Computed values

shorted MIM structure with cobalt-terminated CoAl(001) plates and a (001)-oriented P4mm KNbO3 insulator, film: 17 cation layers, termination: NbO2, electrodes: CoAl (CsCl prototype) strained to the film, model: abrupt single-domain by r²SCAN+rVV10 (remark: the same calculation in HSE06 missed its lab check; sensitive to the k-mesh; carriers spilled into the film in r2SCAN+rVV10, so barriers and fields reflect a pinned band edge, not the interface) => electron barrier (interface that the polarization points away from) 0.48 eV, electron barrier (interface that the polarization points toward) -0.34 eV, hole barrier (interface that the polarization points away from) 1.49 eV, hole barrier (interface that the polarization points toward) 2.32 eV
bare Ru(0001) surface, surface Ru atom (bonded to H and 9 Ru, and to C of the adsorbate; level with the adsorbate-free surface's top heavy atom) beside reacted tricarbonyl(2,3-dimethylbutadiene)ruthenium (split into C8H10O2Ru (on Ru) and CO (on Ru)), coverage 0.99 × 10¹⁴ cm⁻² by RPBE ΔSCF on r²SCAN+rVV10 geometries (remark: its lab check passed, but had no case like this; other products may be lower) => core-level Ru 3d5/2 binding energy (from the Fermi level, calibrated to one measured line) 279.78 eV, core-level Ru 3d5/2 binding-energy shift (relative to the substrate's own line) -0.22 eV
CO on the Al/Ir-terminated (110) surface of IrAl by detailed balance with unit sticking on RPBE//rev-vdW-DF2 (remark: the same calculation in rev-vdW-DF2 missed its lab check on binding energies) => log10 of the desorption rate constant in s⁻¹ (200 °C) -3.1, log10 of the desorption rate constant in s⁻¹ (300 °C) 0.2, log10 of the desorption rate constant in s⁻¹ (400 °C) 2.5
amorphous In-Zn-O with In:Zn = 1:3, O atom (bonded to 1 In and 3 Zn; 3.59 Å from the defect) at an O vacancy (charge 0; the missing O was bonded to 1 In and 3 Zn; nearest metals In at 1.7 Å, Zn at 1.8 Å, Zn at 1.9 Å, Zn at 2.3 Å and Zn at 3.4 Å) by LAK on r²SCAN geometries (remark: such values missed their lab check; a learned potential made the glass) => quadrupole coupling C_Q of ¹⁷O 4.42 MHz
amorphous In-Ga-O with In:Ga = 3:1, Ga atom (bonded to 4 O at 1.82 to 1.98 Å), pristine, quenched model 1 by DFT-r2SCAN (remark: such values missed their lab check; a learned potential made the glass) => quadrupole coupling C_Q of ⁷¹Ga 21.1 MHz, field-gradient asymmetry η 0.89
Ga (single atom) / free-standing 1L h-BN with one V_N, at the transition state for crossing the sheet by r²SCAN+rVV10 => deformation energy of the sheet 6.79 eV
reaction (Cp)* → cyclo[CCHCHCHCH]* + H* on Al/Ni-terminated NiAl(110) precovered with 12.8 Al per nm², in-plane cell area 0.94 nm² by rev-vdW-DF2 => C-H distance in the transition state (breaking bond) 1.61 Å, magnitude of the transition state's imaginary frequency (rigid slab) 1034 cm-1, zero-point correction to the forward barrier -0.24 eV
gaseous SiBr(NMe2)2, name: bromobis(dimethylamido)silicon by binary-encounter-Bethe (BEB) theory on Hartree-Fock orbitals with an ωB97M-V threshold (remark: not checked against measurements) => electron-impact ionization rate coefficient (Maxwellian electrons, kT = 2 eV) 8.7e-16 m³/s, electron-impact ionization rate coefficient (Maxwellian electrons, kT = 3 eV) 5.6e-15 m³/s, electron-impact ionization rate coefficient (Maxwellian electrons, kT = 5 eV) 3.2e-14 m³/s, electron-impact ionization rate coefficient (Maxwellian electrons, kT = 10 eV) 1.6e-13 m³/s
gas-phase reaction Rh(EtCp)(CO)2 → Rh(CO)2 + EtCp by r²SCAN-D4//PBE0-D3(BJ) (remark: not checked against measurements) => reaction enthalpy at 298 K 358.2 kJ/mol
Hf0.5Zr0.5O2 (polar orthorhombic Pca2₁) doped with Fe on 18.8% of the cation sublattice and charge-balanced by vacancies on 4.69% of O sites, fully relaxed, one Hf13Zr13Fe6O61 SQS, uniform shift-across (SA) switching path through Pbcm, O passing through the cation planes by DFT-r2SCAN (remark: the same calculation in r2SCAN+rVV10 missed its lab check; an electronic state is unsure; real films switch at far lower fields) => intrinsic coercive field from the path's steepest slope (forward) 14.1 MV/cm, intrinsic coercive field from the path's steepest slope (backward) 13.0 MV/cm
low quartz (silicon(IV) oxide), (C_Si + Ga_Si) complex, charge 0, C1 symmetry, local vibrational mode: the highest of 2, mainly a stretch of O-C by RPBE at r²SCAN's lattice (remark: its lab check passed, but had no case like this) => harmonic wavenumber 1587 cm-1
anion dissociation (PHF⁻ → PH + F⁻, gas phase) by ωB97M-V//ωB97X-D3(BJ) (remark: not checked against measurements) => dissociation energy at 0 K 2.48 eV
a vacancy of Ni in amorphous Ni50Zr50, mean over sites by DFT-r2SCAN (remark: not checked against measurements; a learned potential made the glass; only 2 sites gave a value; sites were chosen for an easy hop of the host's atom) => formation energy (against bulk Ni) 1.48 eV
Co_6 cluster supported on a WS2 monolayer, most stable cluster geometry obtained, surface reaction not included by HSE06+D3(BJ)//r²SCAN+rVV10 (remark: the same calculation in r2SCAN+rVV10 missed its lab check; rests on an intact structure that is metastable against reacting with the surface) => binding energy per atom against isolated adatoms (positive if bound) 0.89 eV, binding energy per atom against free atoms (positive if bound) 2.10 eV, energy to split into adsorbed clusters of 4 and 2 atoms 2.41 eV
gaseous GaH(OH)⁻, anion of: hydrido(hydroxo)gallium by ωB97M-V//ωB97X-D3(BJ) => ground-state spin multiplicity 1
zinc-blende GeSi, Bi_Si defect, modeled as ordered, q = +1 defects at 1E20/cm³, no phonon scattering by electrons or holes by PBEsol (partly with r²SCAN force constants) + T-matrix and Boltzmann transport (remark: the same calculation in r2SCAN missed its lab check on dopants that give free carriers; from a small supercell, whose images affect the defect strongly; the real, disordered material conducts heat much less well) => lattice thermal conductivity at 300 K (free paths limited by boundaries to 20 nm) 7.55 W/(m K), lattice thermal conductivity at 300 K (free paths limited by boundaries to 100 nm) 15.2 W/(m K), lattice thermal conductivity at 300 K (free paths limited by boundaries to 1000 nm) 23.6 W/(m K)